First-principles data

Task: estimate the r2SCAN result for Cu2FeAlO4 [P312] (remark: doubtful: the cells may be in different spin or electronic states, so their differences needn't come from the stated change).
Answer: relative energy vs. P3̄m1 ordering -51.95 meV per atom

Q: What does r2SCAN give for Pd₂CeCaAs₂ [Pnnm] (remark: doubtful: it includes the strain energy of another functional's geometry)?
A: The relative energy vs. P3̄m1 ordering is 4.132 meV per atom.